Q: What does AM05 give for Sr2MnO3 [Immm] (+1% strain applied along the [010] axis)?
A: The magnetic moment per atom is 0.58 μ_B/atom.

Q: What does MS1 give for IrCoAl2 [Fm-3m] (at the lattice parameters of IrRhAl2)?
A: The magnetic moment per atom is 0.18 μ_B/atom.